Calculations on ThTe2 (P-3m1) with r2SCAN+rVV10 yield a shear modulus of 12 GPa and a Young's modulus of 30 GPa.
With r²SCAN, we obtain for PdNi7 (Fm-3m) (element: Pd) a surface energy of the lowest termination of the easiest face of 1.69 J/m² and a work function of the lowest termination of the easiest face of 4.82 eV.
Calculations on NiHf(BO3)2 (Pnn2) with r2SCAN+U yield a density of 5.84 g/cm³ and an energy above competing phases of 171 meV/atom.
With HSE06, we obtain for Sc2CaO4 (Pnma) a calculated band gap of 5.22 eV.
Calculations on double perovskite NbLuBa2O6 with HSE06 yield a formation energy of -3.21 eV/atom.
With r²SCAN, we obtain for Zr2CaC2O (P4/nmm) a bulk modulus of 177 GPa.
Calculations on Al2Cu7O10 (P-1) with r2SCAN+U+rVV10 yield a largest atomic moment of 0.66 μB, a magnetisation of 0.00 T and a lead of parallel spins over the best other order of -40 meV per magnetic atom.
With r²SCAN, we obtain for a (001)-oriented surface of NiHf2 (I4/mcm) (spin-unpolarized) a surface energy of 2.18 J/m2.
Calculations on the (211) surface of Y2AlSi2 (Immm) with r²SCAN yield a work function of 3.63 eV.
Calculations on ZrInCuS3 (Pnma) with r²SCAN yield a volume of 22.0 Å³/atom.
Calculations on Th2La4Cs2Ge5Se7 (P1) with PBEsol yield a formation energy of -1.29 eV/atom.
Calculations on ordered In0.25Al0.75As (Pmn2_1) with HSE06 yield a calculated least direct gap of 2.17 eV.
Calculations on α-ThSiO4 with r²SCAN yield a shear modulus of 61 GPa and a Young's modulus of 164 GPa.
Calculations on LiCu3Zr2O6 (C2/m) with DD-RSH-CAM with spin-orbit coupling yield a calculated band gap of 4.48 eV.
Calculations on the (11-21) surface of Ti3N (P6322) with r²SCAN yield a surface energy of 2.30 J/m2.
With r²SCAN, we obtain for AlCdSbSe (R3m) a formation energy of -0.55 eV/atom.
Calculations on Ca2SnS4 (Pnma) with HSE06 yield a calculated least direct gap of 3.44 eV.
Calculations on Li2MgC3 (P-4n2) with r²SCAN yield a density of 1.89 g/cm³, an energy above competing phases of 47 meV/atom and a cohesive energy of 4.63 eV/atom.
With HSEsol, we obtain for Cd8Ag15Ge8BCSe31 (P1) a calculated band gap of 0.82 eV.
Calculations on GaSnTaO6 (P42nm) with LDA yield a bulk modulus of 229 GPa.
With r²SCAN, we obtain for Pt5InSi (P4/mmm) a density of 16.56 g/cm³, a cohesive energy of 5.57 eV/atom and a states at Fermi level of 0.459 per eV per atom.
Calculations on the (20-1) surface of KNiCr4S8 (C2/m) with r²SCAN yield a work function of 4.01 eV.
Calculations on a (110)-oriented surface of AlBe2SbTe2 (Cmc2_1) with r2SCAN+rVV10 yield a surface energy of 0.55 J/m2.
With r²SCAN, we obtain for Sc3B2CHF (P3m1) a density of 3.55 g/cm³, an energy above competing phases of 103 meV/atom, a cohesive energy of 5.72 eV/atom and a states at Fermi level of 0.16 per eV per atom.
Calculations on Al2Nd3NaO8 (Amm2) with r²SCAN (remark: 4f moments left out) yield a magnetic moment of 0.00 μB/atom.
Calculations on NbAg8P7N16 (P-4) with r2SCANh yield a volume of 11.4 Å³/atom.
With r²SCAN, we obtain for Sn4CuPt3 (P-3m1) a formation energy of -0.46 eV/atom.
Calculations on Ba2SrSiO5 (I4/mcm) with HSE06 yield a calculated least direct gap of 4.94 eV, a density of 5.40 g/cm³ and an energy above competing phases of 85 meV/atom.
Calculations on Ti11NiO24 (C2/m) with HSE06 yield a calculated band gap of 2.33 eV.
Calculations on a (010)-oriented surface of Al2ScBO6 (Pnma) with r²SCAN yield a surface energy of 1.40 J/m2.
Calculations on CsPt2Zn2 (I4/mmm) with r2SCAN+rVV10 yield a magnetic moment of 0.00 μB/atom.
With r²SCAN, we obtain for the point defect Cu_i in Nb3BiNa4O12 (R-3) a binding energy of one added Cu atom of -0.47 eV, a volume that one added Cu atom takes up of 17.1 Å³ and a change of the cell's net moment with one Cu atom added of 1 μB.